tetragonal ordered Hf0.5Ti0.5Pd (No. 123) | r²SCAN | Ti NQCC (absolute value) 10.1 MHz | highest NQR transition frequency for Ti 2.14 MHz | EFG Vzz (Pd) 1.99 ×10²¹ V/m² | η of the EFG at Pd 0.23 | Pd NQCC (absolute value) 31.8 MHz | highest NQR transition frequency for Pd 9.44 MHz
MnPtHfO6 (P42nm) | r²SCAN+U | Hf NQCC (absolute value) 1015 MHz | highest NQR transition frequency for Hf 199 MHz
rhombohedral LaCrF6 (No. 166) | r²SCAN+U | Cr NQCC (absolute value) 3.71 MHz | highest NQR transition frequency for Cr 1.86 MHz | EFG Vzz (F) -7.55 ×10²¹ V/m² | η of the EFG at F 0.92
trigonal BiCoPtO6 (No. 163) | r²SCAN+U | Co NQCC (absolute value) 1.70 MHz | highest NQR transition frequency for Co 0.364 MHz | EFG Vzz (O) -13.0 ×10²¹ V/m² | η of the EFG at O 0.54 | O NQCC (absolute value) 8.04 MHz | highest NQR transition frequency for O 2.30 MHz
tetragonal Zr4InGe (No. 124) | r²SCAN | In NQCC (absolute value) 166 MHz | highest NQR transition frequency for In 27.7 MHz | EFG Vzz (Ge) 13.5 ×10²¹ V/m² | η of the EFG at Ge 0.00 | Ge NQCC (absolute value) 63.9 MHz | highest NQR transition frequency for Ge 10.6 MHz
orthorhombic K2AgTaS4 (No. 70) | r²SCAN+rVV10 | S NQCC (absolute value) 8.79 MHz | highest NQR transition frequency for S 4.42 MHz
orthorhombic BaPdScS3 (No. 63) | r²SCAN | Sc NQCC (absolute value) 6.20 MHz | highest NQR transition frequency for Sc 1.33 MHz
tetragonal Ba2Zn3AlGe4 (No. 115) | r²SCAN | Al NQCC (absolute value) 3.54 MHz | highest NQR transition frequency for Al 1.06 MHz